Calculated properties

| Compound | Case | Functional | Shortest bond length Mg-O [Å] | Longest bond length Mg-O [Å] | Bond length Mg-N (to the adsorbate) [Å] |
|---|---|---|---|---|---|
| clean MgO(100) surface | surface Mg atom (bonded to 5 O, and to N of the adsorbate; 0.2 Å above the adsorbate-free surface's top heavy atom; one of 3 alike) beside intact adsorbed Zr(NMe2)4, surface coverage 0.71 nm⁻² | r²SCAN+rVV10 | 2.07 | 2.24 | 2.34 |